Calculated properties

BaIn2O4 [Fd-3m]
functional: DFT-LDA
CBM effective mass: 0.29 mₑ